Calculations on a Mg dopant on a Ga site in strontium gallate [P2$_{1}$/c] (reduced coordinates (0.3, 0.59, 0.89), position 4e) with r2SCAN with HSE06 band edges (remark: further charges may be stable) yield a unpaired electrons (charge 0) of 1 and a unpaired electrons (charge -1) of 0.00. With r2SCAN+rVV10 with HSE06 band edges, we obtain for a P dopant on a S site in niobium trisulfide-I [P-1] (2i Wyckoff site with reduced coordinates (0.04, 0.13, 0.84)) a unpaired electrons (charge +1) of 0.00, a unpaired electrons (charge 0) of 1 and a unpaired electrons (charge -1) of 0.00. With r2SCAN with HSE06 band edges, we obtain for a Ge dopant on an As site in As5 Co5 Ta4 [I-4] (8g site at (0.09, 0.21, 0.75)) a unpaired electrons (charge +1) of 2, a unpaired electrons (charge 0) of 1 and a unpaired electrons (charge -1) of 0.00. With r2SCAN with HSE06 band edges, we obtain for S on F's site in cubic BaF2 [Fm-3m] (remark: further charges may be stable) a unpaired electrons (charge +3) of 0.00, a unpaired electrons (charge +2) of 1, a unpaired electrons (charge +1) of 0.00, a unpaired electrons (charge 0) of 1 and a unpaired electrons (charge -1) of 0.00. With r2SCAN with HSE06 band edges, we obtain for an Al vacancy in Al1 C1 O1 Sc1 [P6$_{3}$mc] (remark: further charges may be stable) a unpaired electrons (charge +3) of 0.00, a unpaired electrons (charge -1) of 2, a unpaired electrons (charge -2) of 1 and a unpaired electrons (charge -3) of 0.00. Calculations on Ti vacancy in Ti2Ni2AlBi [I-42d] with r2SCAN with HSE06 band edges (remark: further charges may be stable) yield a unpaired electrons (charge +2) of 0.00, a unpaired electrons (charge 0) of 2, a unpaired electrons (charge -1) of 1 and a unpaired electrons (charge -3) of 1. Calculations on Al on Ti's site in Ruddlesden-Popper Sr2TiO4 [I4/mmm] with r2SCAN with HSE06 band edges (remark: further charges may be stable) yield a unpaired electrons (charge 0) of 1 and a unpaired electrons (charge -1) of 0.00. Calculations on Eu on Ca's site in Ca2ZrTiSi2O10 [P-1] with r2SCAN with HSE06 band edges (remark: further charges may be stable) yield a unpaired electrons (charge +1) of 6 and a unpaired electrons (charge 0) of 7. With r2SCAN with HSE06 band edges, we obtain for Sr on Ag's site in BaAgSF [P4/nmm] (remark: further charges may be stable) a unpaired electrons (charge +1) of 0.00 and a unpaired electrons (charge 0) of 1. Calculations on B on Si's site in pseudocubic Si3P4 [P-43m] with r2SCAN with HSE06 band edges (remark: further charges may be stable) yield a unpaired electrons (charge 0) of 1 and a unpaired electrons (charge -1) of 0.00. With r2SCAN with HSE06 band edges, we obtain for a Ta dopant on a Ti site in barium hexafluorotitanate [R-3m] (remark: further charges may be stable) a unpaired electrons (charge +1) of 0.00 and a unpaired electrons (charge 0) of 1. With r2SCAN+rVV10 with HSE06 band edges, we obtain for interstitial Cl in AcCl3 [P63/m] (remark: further charges may be stable) a unpaired electrons (charge +1) of 0.00, a unpaired electrons (charge 0) of 1 and a unpaired electrons (charge -1) of 0.00.